DFT results

[Co(C<sub>3</sub>H<sub>5</sub>NO<sub>2</sub>S)(H<sub>2</sub>O)<sub>3</sub>] in aqueous solution, octahedral, quartet, ligand bound by 1 amine N, 1 carboxyl O and 1 thiol S; ligand, in any protonation state: L-cysteinate by ωB97M-V/SMD//B3LYP-D4 with no outer waters => HOMO energy -7.823 eV, LUMO energy (may be a diffuse state) 0.570 eV, continuum solvation energy -233.9 kJ/mol, dipole moment 20.52 D
interstitial H in amorphous Ga2O3, charge -1, with H bonded to Ga at 1.58 Å, Ga at 2.06 Å, and 2.49 Å from the nearest O by DFT-r2SCAN (remark: a learned potential made the glass; this method's wavenumbers just missed their lab check) => highest harmonic wavenumber of H 1857 cm-1, Bader charge of H -0.43 e
c-In<sub>2</sub>O<sub>3</sub>, arsenic substitutional on oxygen by DD-RSH-CAM (remark: an unsure finite-size correction; the host's gap may be too wide; this method missed its lab check) => transition level above valence band (+5/+3) 2.47 eV, transition level below conduction band (+5/+3) 1.20 eV
pyrrole adsorbed on Si0.5Ge0.5(100)-(2×1), with one H on each dimer atom, coverage 0.82 per nm², intact by RPBE-D3//r²SCAN+rVV10 (remark: not checked against measurements; one random arrangement of the alloy) => adsorption energy (negative if bound) -0.32 eV
amorphous phase of In-Ga-Zn-O with 1:1:2 cation stoichiometry, Zn atom (neighbours O at 2.02, 2.06, 2.11 and 2.16 Å; H at 1.76 Å; nearest metal In at 2.98 Å; 1.76 Å from the defect) at an O vacancy holding two H (charge +1; as two H on metals; the missing O was bonded to 1 In and 3 Zn; nearest metals Zn at 1.8 Å, Zn at 2.1 Å, In at 2.1 Å, Zn at 2.6 Å and Zn at 3.5 Å) by HSE06 on r²SCAN geometries (remark: a learned potential made the glass; this form is never the stable one in HSE06) => net s spin on the atom (in its PAW sphere) 0.003 electrons, net p spin on the atom (in its PAW sphere) 0.012 electrons, net d spin on the atom (in its PAW sphere) 0.028 electrons
α-quartz SiO<sub>2</sub> [P3<sub>2</sub>21], nitrogen substitutional on oxygen adjacent to a sulfur substitutional on oxygen, charge +1, C1 symmetry by RPBE at r²SCAN's lattice => bond length N-S (at the defect) 1.748 Å
polar Pca2₁ phase of HfO<sub>2</sub> with 12.5 cat.% Al and F on 6.25% of anion sites, stress-free, one quasi-random Hf28Al4O60F4 cell, single domain, axis 1 the long one and 3 along the polarization as counted from fluorite by r²SCAN+rVV10 (remark: not checked against measurements; a more distorted form of the stress-free polar phase is lower) => piezoelectric constant d33,f of a clamped film (along c) -4.30 pm/V
Mg-doped layered hexagonal ZnO (58.3% of cation sites, layers held flat), stress-free, one quasi-random Mg28Zn20O48 cell by DFT-r2SCAN (remark: not checked against measurements) => energy relative to the wurtzite phase -1.7 meV per formula unit
amorphous phase of In-Ga-Zn-O with 1:3:2 cation stoichiometry, O atom (neighbours Zn at 1.97 Å (which has 4 O), Zn at 2.00 Å (4 O), Zn at 2.07 Å (4 O), In at 2.09 Å (5 O)), defect-free, quenched sample 4, 1 eV broadening, energy scale calibrated to ZnO's measured peak by LAK with a full core hole on r²SCAN geometries (remark: such values missed their lab check; a learned potential made the glass) => onset of the O K-edge absorption (where the cross-section reaches 0.25 Mb) 531.58 eV, centroid of the O K-edge absorption (over 528 to 548 eV) 538.46 eV, peak energy of the O K-edge absorption (1st of 3 peaks) 534.0 eV, peak energy of the O K-edge absorption (2nd of 3 peaks) 537.6 eV, peak energy of the O K-edge absorption (3rd of 3 peaks) 545.0 eV
grain-boundary Cl in fcc Cu (Σ9 asymmetric tilt, planes (111)/(-1-15), axis [1-10]), substituting for Cu 0.6 Å from the boundary plane, one solute atom per 1.00 nm² by DFT-r2SCAN (remark: this method missed its lab check) => segregation energy from a substitutional site in bulk Cu (negative if bound) -0.66 eV
amorphous phase of In-Ga-Zn-O with 3:1:1 cation stoichiometry, In atom (with a share of the trapped electrons; neighbours O at 2.12, 2.12, 2.32 and 2.50 Å; nearest metal Ga at 2.71 Å; 1.69 Å from the defect) at an O vacancy (charge 0; the missing O was bonded to 3 In and 1 Ga; nearest metals In at 1.7 Å, Ga at 1.7 Å, In at 2.6 Å, In at 2.8 Å and In at 3.5 Å) by LAK on r²SCAN geometries (remark: such values missed their lab check, which had only other elements; a learned potential made the glass; the sign means little, as η is near 1) => quadrupole coupling C_Q of ¹¹⁵In 270 MHz, field-gradient asymmetry η 0.93
gas-phase reaction Y(vinyl)3 → YH(vinyl)2 + C2H2 by ωB97M(2)//PBE0-D3(BJ) (remark: not checked against measurements; the saddle lies below the separated products) => activation enthalpy at 298 K (one step) 148.2 kJ/mol
Si(100)-(2×1), with one H on each dimer atom, reaction Ru(dmbd)(CO)3 → Ru(dmbd)(CO)2* + CO (Ru(dmbd)(CO)3 = tricarbonyl(2,3-dimethylbutadiene)ruthenium), 1.18 nm² cell, gas at 10 Pa by transition-state theory on optB88-vdW//r²SCAN+rVV10 (remark: not checked against measurements; with estimated vibrations) => Arrhenius activation energy of desorption of the gaseous product (250 °C) 0.17 eV, log10 of the rate constant of desorption of the gaseous product in s⁻¹ (250 °C) 10.7
gas-phase reaction Se(OiPr)2 → Se(OiPr) + OiPr by r²SCAN-D4//PBE0-D3(BJ) (remark: not checked against measurements) => bond dissociation enthalpy at 298 K 229.8 kJ/mol
Al-terminated Al<sub>3</sub>Ta(110) with one Ta atom 1.3 Å below the surface replaced by B, B relaxes off the site by BEEF-vdW on rescaled rev-vdW-DF2 geometries (remark: the same calculation in rev-vdW-DF2 missed its lab check on pure metals) => substitution energy (B taken from gaseous BH3 minus 3/2 H2, Ta returned to solid Ta) 2.32 eV, segregation energy (from the like site 4.0 Å deep, negative if this site is favored) -0.07 eV
clean (11-20) surface of AlN, neutral Ge atom on Al's site, 1.07 nm² cell by rev-vdW-DF2//r²SCAN+rVV10 (remark: r2SCAN+rVV10 missed its lab check; the reference has a trapped carrier, so it depends on that one's depth) => segregation energy from the fifth atomic layer to the top atomic layer (negative if favourable) -2.20 eV, segregation energy from the fifth atomic layer to the second atomic layer (negative if favourable) -0.66 eV, segregation energy from the fifth atomic layer to the third atomic layer (negative if favourable) -0.47 eV, segregation energy from the fifth atomic layer to the fourth atomic layer (negative if favourable) -0.19 eV
P21/c ZrO<sub>2</sub> co-doped with 3.12% Ga and 3.12% Sc on the cation sublattice, charge-compensated by vacancies on 1.56% of O sites, stress-free, one quasi-random Zr30GaScO63 cell by r²SCAN+rVV10 (remark: not checked against measurements) => mean optical permittivity 4.84
Ru (0001), bare, inhibitor layer of 1,3-diisopropylimidazol-2-ylidene (bound by IiPr → C9H15N2* + ½ H2), 1.57 nm² cell by optB88-vdW//r²SCAN+rVV10 (remark: r2SCAN+rVV10 missed its lab check on layers' densities and losses) => saturation coverage (until sites run out or further molecules gain over 2.0 eV less than the first) 1.9 molecules per nm²
BaPt<sub>2</sub>Cd<sub>4</sub> [P4<sub>2</sub>/mnm], r2SCAN structure by DFT-PBEsol => mean Fermi velocity 7.74 ×10⁵ m/s
hydroxylated α-Al<sub>2</sub>O<sub>3</sub>(0001) with 15.3 bridging OH/nm², reaction O-H* + GaMe3 → O-GaMe2* + CH4 (first ligand exchange), 1.37 nm² cell by r²SCAN+rVV10 => H-C distance at the transition state (a bond that the reaction forms) 1.41 Å, Ga-O distance at the transition state (a bond that the reaction forms) 1.87 Å, O-H distance at the transition state (a bond that the reaction breaks) 1.20 Å, Ga-C distance at the transition state (a bond that the reaction breaks) 2.23 Å, lower bound on the transition state's imaginary frequency 882 cm-1
reaction CHCHCHCCH* → CHCHCH* + CHC* on Si-terminated IrSi(011) (axes b < a < c) by harmonic transition-state theory on RPBE//rev-vdW-DF2 => log10 of the forward rate constant in s⁻¹ (200 °C) 0.3, log10 of the forward rate constant in s⁻¹ (300 °C) 2.7, log10 of the forward rate constant in s⁻¹ (400 °C) 4.3, log10 of the backward rate constant in s⁻¹ (300 °C, per site at unit coverages) 4.7
Cr adatom on free-standing 1L 1H-MoSe<sub>2</sub> with a MoSe6 nanopore (one Mo and all six Se bonded to it absent) by HSE06+rVV10 on r²SCAN+rVV10 geometries (remark: not checked against measurements; the empty opening is metastable; assumes that the spin changes freely; leaving the opening costs more; a lower state that displaces an atom of the sheet isn't counted) => barrier to pass through the sheet from its deepest site 0.59 eV
polar orthorhombic (Pca21) Hf<sub>0.5</sub>Zr<sub>0.5</sub>O<sub>2</sub> with Sm on 12.5% of the cation sites and compensating vacancies on 3.12% of the O sites, stress-free, one quasi-random Hf14Zr14Sm4O62 cell, uniform polarization reversal through the tetragonal structure by r²SCAN+rVV10 (remark: not checked against measurements; the polar phase is strongly distorted; the tetragonal structure is distorted; the reversed state isn't stable) => barrier to reach the tetragonal phase 10.1 meV per formula unit
HfCl4 adsorbed on hydroxylated MgO(111), with 13.1 bridging OH per nm², coverage 1.09 per nm², intact by r²SCAN+rVV10 => deformation energy of the surface 1.62 eV, deformation energy of the adsorbate 3.65 eV, interaction energy of the deformed adsorbate and surface -7.86 eV, nonlocal dispersion term of the adsorption energy -0.56 eV, zero-point energy change on adsorption 0.03 eV, highest harmonic wavenumber of the adsorbate 300 cm-1
aqueous Si-N bond rupture in the Si(NHSiH<sub>3</sub>)(OSiH<sub>3</sub>)(OH)-NHSiH<sub>3</sub> cluster model of Si oxynitride with F⁻ as the etching species, 3 further explicit waters, etchant at 1 mol/L, associative path by PBE0-D3(BJ)/SMD//B3LYP-D4 (remark: this method missed its lab check) => Gibbs energy of the product complex relative to the separated reactants (25 °C) 7.7 kJ/mol
process H<sub>2</sub>O + SiH(OH)(GeH<sub>3</sub>)<sub>2</sub> → Si(OH)<sub>2</sub>(GeH<sub>3</sub>)<sub>2</sub> + H<sub>2</sub> in the aqueous phase, undissociated molecules at 1 mol/L in pure water, no explicit solvent by r²SCAN-D4/SMD//B3LYP-D4 (remark: checked against only a few measurements) => Gibbs energy of reaction at 25 °C -79.2 kJ/mol
aqueous conversion of [Co(NH3)5(H2O)]²⁺ (octahedral, quartet) to [Co(NH3)5(H2O)]²⁺ (octahedral, doublet) by PBE0-D3(BJ)/SMD//B3LYP-D4 with no outer waters (remark: not checked against measurements) => standard Gibbs energy change at 25 °C 43.0 kJ/mol
β-Si<sub>3</sub>N<sub>4</sub>(0001) (NH<sub>2</sub>: 6.0 nm⁻², NH: 6.0 nm⁻²), etch step (*N)2(*NH)Si(OCH3) + HF(g) → (*N)2(*NH)SiF + CH3OH(g) (HF replacing OCH3), 1.50 nm² cell by r²SCAN+rVV10 (remark: this method missed its lab check on barriers) => activation barrier (from the adsorbed state) 1.89 eV, transition-state energy (relative to the separated reactants) 1.17 eV, reverse barrier (from the adsorbed products) 2.13 eV
isolated neutral H–Nb atom pair, lowest electronic state found, classical scattering by the repulsive part of the potential, H striking Nb at rest, by laboratory energy by scalar-relativistic r²SCAN (remark: not checked against measurements) => nuclear stopping cross section (at 101 eV) 2.36 eV Å², nuclear stopping cross section (at 303 eV) 3.27 eV Å², nuclear stopping cross section (at 1011 eV) 3.61 eV Å², nuclear stopping cross section (at 3033 eV) 3.42 eV Å²
Ca<sub>3</sub>Rh<sub>8</sub>B<sub>6</sub> [Fmmm], r2SCAN structure, axes a < b < c by DFT-HSE06 => ballistic conductance per area (across the (001) plane) 0.269 ×10¹⁵ S/m², ballistic conductance per area (across the (100) plane) 0.325 ×10¹⁵ S/m², ballistic conductance per area (across the (010) plane) 0.262 ×10¹⁵ S/m², ballistic conductance per area (across the (110) plane) 0.313 ×10¹⁵ S/m², ballistic conductance per area (across the (101) plane) 0.323 ×10¹⁵ S/m², ballistic conductance per area (across the (011) plane) 0.282 ×10¹⁵ S/m²
one Li atom on a free-standing octahedral (1T) PtSe<sub>2</sub> monolayer missing one Se atom from the upper face and a nearest Se atom from the lower face, at the transition state for passing through by r²SCAN+rVV10 => deformation energy of the sheet 0.90 eV
HfO2 [Pca21], Si on Hf's site next to a vacancy of O, in its lowest form at each charge by DD-r²SCAN (remark: not checked against measurements) => lowest principal value of the elastic dipole (positive if it expands the crystal) (charge 0) -6.0 eV, middle principal value of the elastic dipole (positive if it expands the crystal) (charge 0) 3.3 eV, highest principal value of the elastic dipole (positive if it expands the crystal) (charge 0) 4.9 eV